{"compound": "amorphous Si3N4 with 4.3 NH2 and 4.3 NH per nm²", "system": "reaction N-H* + MoO2Cl2 → N-MoO2Cl* + HCl at a full inhibitor layer of benzotriazole (bound by benzotriazole + NH2* → C6H4N3* + NH3; 3.4 per nm²), less one molecule per cell,, 1.16 nm² cell", "method": "r²SCAN+rVV10", "remark": "one patch of a glass that a learned potential made; the slab has a lower form", "q_B(reacting N, TS) from Bader charge analysis [e]": -1.68, "q_B(reacting H, TS) from Bader charge analysis [e]": 0.35, "q_B(reacting Mo, TS) from Bader charge analysis [e]": 2.48, "q_B(reacting Cl, TS) from Bader charge analysis [e]": -0.39}
{"compound": "adsorbed SiH2Cl2 on the Si-terminated (011) facet of PtSi (axes chosen so that b < a < c)", "method": "RPBE//rev-vdW-DF2", "remark": "the same calculation in rev-vdW-DF2 missed its lab check", "adsorption energy (negative values indicate binding) [eV]": 0.22, "ΔE_f (vs. HCl(g), SiH4(g), H2(g)) [eV]": -1.20}
{"compound": "Si dangling bond back-bonded to three Si atoms near the Si2N2O/Si(001) interface", "system": "1.0 Å into the Si from interface 2, total charge +1, reaction: Si-H + H on an anion → bare Si + H2", "method": "r2SCAN", "remark": "one path at one site in one model; the H2 is bound to the site; the same calculation in HSE06 missed its lab check", "E(initial) w.r.t. isolated neutral DB + gas-phase H2 + hole at E_VBM(Si) [eV]": -0.06, "relative energy of the transition state (zero: isolated neutral dangling bond + gaseous H2 + hole at the top of the Si valence band) [eV]": 0.61, "energy of the final state with respect to the bare neutral dangling bond, a free H2 molecule and a hole at the silicon valence band maximum [eV]": 0.49}
{"compound": "splitting of surface-bound Ta(CH3O)2N into surface-bound Ta(CH3O)N and CH3O on the nitrogen-terminated (10-11) face of the epsilon phase of TaN", "method": "harmonic transition-state theory on optB88-vdW//rev-vdW-DF2", "remark": "the same calculation in rev-vdW-DF2 missed its lab check on barriers; an earlier saddle may be higher", "lg(k_fwd/s⁻¹) at 200 °C": 3.4, "lg(k_fwd/s⁻¹) at 300 °C": 5.2, "lg(k_fwd/s⁻¹) at 400 °C": 6.4, "log10(k_rev/s⁻¹) at 300 °C, per site at unit coverages": 6.3}
{"compound": "4H-carborundum", "system": "Ti_i, 4H polytype, charge +3, spin 1/2, about Cs symmetry, nucleus: C with 4 Si at 1.90 to 2.04 Å and 1 Ti at 2.06 Å, 2.06 Å from the atom with the most spin, mean of 2 alike", "method": "PBEsol on HSE06 geometries", "remark": "a mean over unlike nuclei or directions", "isotropic HFCC for ¹³C [MHz]": -2.82, "b(¹³C) (where A∥ = a + 2b) [MHz]": 5.09, "local spin population from Voronoi analysis [electrons]": 0.062}
{"compound": "AlMe2Cl on the (110) face of bare GaAs", "system": "adsorbed without dissociation, 0.74/nm²", "method": "rev-vdW-DF2//r²SCAN+rVV10", "remark": "the same calculation in r2SCAN+rVV10 missed its lab check", "binding energy relative to ½ (Me2AlCl)2 in the gas phase (negative = more stable than the free molecule) [eV]": -0.71}
{"compound": "gaseous Ge(O)H2", "system": "name: dihydridooxogermanium", "method": "binary-encounter-Bethe (BEB) theory on Hartree-Fock orbitals with an ωB97M-V threshold", "remark": "not checked against measurements", "total ionization cross section at an incident electron energy of 12 eV [Å²]": 0.403, "total ionization cross section at an incident electron energy of 15 eV [Å²]": 1.10, "total ionization cross section at an incident electron energy of 20 eV [Å²]": 2.41, "total ionization cross section at an incident electron energy of 30 eV [Å²]": 4.28, "total ionization cross section at an incident electron energy of 50 eV [Å²]": 5.71, "total ionization cross section at an incident electron energy of 70 eV [Å²]": 5.98}
{"compound": "gaseous B(AsH3)⁻", "system": "triplet, in loosely held pieces, anion of: (arsine)boron", "method": "ωB97M-V//ωB97X-D3(BJ)", "remark": "the singlet is spin-contaminated, so the true gap is probably about twice this", "E_el(S = 0) − E_el(S = 1) [eV]": 0.45}
{"compound": "atomic F adsorbed on fluorinated wurtzite ZnO(0001), with 5.6 bridging F per nm²", "system": "coverage of 0.92 × 10¹⁴ cm⁻²", "method": "r²SCAN+rVV10", "remark": "the program warned about an electronic state; a self-trapped state could be lower; the gap nearly closes, so it's sensitive to the cell and method; the slab has an unscreened polarization field", "closest bonding distance of adsorbate F to surface Zn [Å]": 2.10}
{"compound": "amorphous In-Zn-O with In:Zn = 1:5", "system": "O atom (bonded to 1 In and 3 Zn at 1.95 to 2.19 Å), quenched structure 2, no defects", "method": "r2SCAN", "remark": "such values missed their lab check; a learned potential made the glass", "nuclear quadrupole coupling constant C_Q of ¹⁷O [MHz]": -2.50, "EFG asymmetry parameter η": 0.86}
{"compound": "(-111) face of bare monoclinic HfO2", "system": "ordered monolayer of the carboxylic acid C3H6O2 (R-COOH → RCOO* + H*, R = ethyl, H* on a surface anion), surface density 2.29 molecules per nm², 1 in each cell", "method": "rev-vdW-DF2", "remark": "this kind of calculation missed its lab check", "monolayer thickness (top atom of the uncoated surface to top atom of the molecules, excluding H) [Å]": 3.5}
{"compound": "cleavage of the Si–N bond of the silicon nitride cluster model Si(NH2)3-NHSi(OH)3 by H3PO4 in aqueous solution", "system": "plus 3 explicit H2O, etchant conc. 1 M, proceeding associatively", "method": "r²SCAN-D4/SMD//B3LYP-D4", "remark": "this method missed its lab check", "relative Gibbs energy of the pre-reactive complex (25 °C, separated reactants as zero) [kJ/mol]": -32.8, "G(TS1) − G(separated reactants) for Si–O bond formation with H transfer at 25 °C [kJ/mol]": -4.5, "G(first intermediate, adduct) − G(separated reactants) at 25 °C [kJ/mol]": -88.7, "G(TS2) − G(separated reactants) for H transfer at 25 °C [kJ/mol]": -47.3, "relative Gibbs energy of the adduct INT2 (25 °C, separated reactants as zero) [kJ/mol]": -62.3, "ΔG(INT3, adduct) vs. separated reactants at 25 °C [kJ/mol]": -65.8}